DFT results

La4MnOS6 (#186), (20-21) surface / r²SCAN / specific surface energy: 0.74 J/m²
Ti2Si (I4/mcm), (332) surface / GGA-PBEsol / specific surface energy: 2.48 J/m²